According to DFT-r2SCAN, NaAuS (space group #63) has an electronic permittivity by r2SCAN of 5.20.
According to DFT-r2SCAN, LuPt₂Au (space group #119) has a formation energy of -0.94 eV/atom.
According to G0W0@r2SCAN, RbNa(BH₄)₂ (space group #166) (start: r²SCAN) has a least direct gap by G0W0 from r2SCAN of 9.39 eV and an excess of the least direct gap over the band gap by G0W0 from r2SCAN of 0.32 eV.
At the r2SCAN, from the Fermi surface level, Ti₂CoGa₈ (space group #123) shows a mean plasma frequency of 4.53 eV.
According to PBEsol, Reuss's bound at 300 K, zinc monoselenide has a Reuss bulk modulus at 300 K by PBEsol of 63 GPa. Measurements on it find a bulk modulus of 62 GPa (zincblende, ultrasonic).
At the DFT-r2SCAN level, LaBeGe (space group #187) shows a formation energy of -0.69 eV/atom.
At the DFT-r2SCAN level, CrRuP₄ (space group #10) shows a formation energy of -0.53 eV/atom.
At the DFT-r2SCAN level, RbAgCd₄As₂ (space group #166) shows a density of 6.06 g/cm³, an energy above competing phases of 40 meV/atom, a cohesive energy of 1.97 eV/atom and a states at Fermi level of 0.11 per eV per atom.
According to DFT-r2SCAN, NaLaPd₄ (space group #216) has a net magnetic moment of 0.00 μB/atom.
At the DFT-r2SCAN level, rankinite (tricalcium disilicate) shows a static dielectric constant of 9.0.
At the r2SCAN+rVV10 level, NaTa2Nb2O6 (space group P4/mmm) shows a net magnetic moment of 0.00 μB/atom.
At the DFT-PBEsol level, PbIn₂Zr₂O₄ (space group #164) shows a net magnetic moment of 0.00 μB/atom.
At the DFT-PBEsol level, NaCa₂ (space group #139) shows a density of 1.47 g/cm³ and a states at Fermi level of 0.83 per eV per atom.
According to DFT-PBE, YNi₂RhPt₂ (space group #65) (compare: mixture) has a volume in PBE of 16.28 Å³ per atom, a formation energy in PBE of -0.540 eV per atom and a largest moment on an atom in PBE of 0.00 μB.
At the DFT-PBEsol level, calcium subnitride (space group #166) (wavelength: 1550, thickness: 10) shows a contrast of the reflectance between polarisations at 1550 nm of 71 points.
According to r2SCAN+rVV10, PdAsP (space group C2) (remark: without LO-TO splitting) has a highest zone-center phonon frequency of 431 cm-1.